1L MoS2/1T-TaS2 was studied in r2SCAN+rVV10 with HSE06 band edges (remark: this method failed a lab check: a barrier's change between two contacts, against spectra), where its electron barrier height equals 1.059 eV and its hole barrier height equals 1.019 eV.

V(110) on AlF3(01−12) (rhombohedral trifluoride structure) was studied in r2SCAN+rVV10 (remark: this method failed a lab check: a work of adhesion's change between two substrates), where its work of separation equals 1.10 J m⁻², its W_adh (upper limit 2 × metal surface energy) equals 1.10 J m⁻² and its angle of contact equals 128 degrees.